Simulation summary

Cd$_2$HgS$_2$Se (Imm2) by DFT (PBEsol) => shear modulus (VRH average) 16.30 GPa, modulus of elasticity (Hill average) 44.70 GPa, ν$_{VRH}$ 0.371, longitudinal acoustic velocity (polycrystalline average) 3.638 km s⁻¹, shear sound speed (polycrystalline) 1.646 km s⁻¹